Formula; Space group; Theory; Result
VAs2; C2/m; r2SCAN; "density 6.94 g/cm^3; energy above the convex hull of competing phases 7 meV per atom; cohesive energy per atom 3.90 eV per atom; density of states at the Fermi level 0.13 per eV per atom"
monoclinic Ac2Zr3O9; P2/c; r2SCAN; "density 6.85 g/cm^3; energy above the convex hull of competing phases 30 meV per atom; cohesive energy per atom 7.28 eV per atom"
tetragonal ThSi2N4; I-4; r2SCAN; "density 6.22 g/cm^3; cohesive energy per atom 6.35 eV per atom"
tetragonal ZrCu2Si2; I4/mmm; r2SCAN; "density 6.40 g/cm^3; density of states at the Fermi level 0.20 per eV per atom"